Ta in Im-3m was studied in r²SCAN (remark: doubtful: it includes the strain energy of another functional's geometry), where its ΔE (vs. P42/mnm phase) equals 10.82 meV atom⁻¹.